zirconium diffusion along the CSL heterointerface of Cu(111) and Ru(0001), 13:12 coincidence cell, rotation angle 16.1°, Ru strained by -2.7% and -2.7% / r2SCAN meta-GGA (remark: this method missed its lab check; an idealized interface) / energy of substitutional Zr above the most favourable Zr configuration there: 0.00 eV / E(Zr_Cu + V_Cu pair) − E(most stable Zr state there): 0.53 eV